formula, symmetry, case, method, remark, "E_bind (> 0 attractive, < 0 repulsive) [eV]"
Mo, Im-3m, "F-S pair (F off-centre on a vacant Mo site and S on Mo's site), 108-site supercell, 2.60 Å apart, on lattice sites 3.15 Å apart, sharing no host neighbours, F beside 4 Mo", PBEsol on rescaled r2SCAN geometries, the same calculation in r2SCAN missed its lab check on indium's pairs in Cu and Ag; may include binding to the vacancy beside F, 0.772
Ru, P6_3/mmc, "interstitial N paired with Si substituting for Ru, 96-site supercell, 4.50 Å apart, sharing 1 host neighbour, N beside 6 Ru", r²SCAN, "not checked against measurements; the interaction reaches far, so further shells and periodic images may matter", 0.108
Cu, Fm-3m, "Al-Mo complex formed by replacing two Cu atoms with one Al and one Mo, 108-site supercell, 2.64 Å apart, on lattice sites 2.53 Å apart, sharing 4 host neighbours", RPBE on rescaled r2SCAN geometries, the same calculation in r2SCAN missed its lab check on indium's pairs in Cu and Ag, 0.144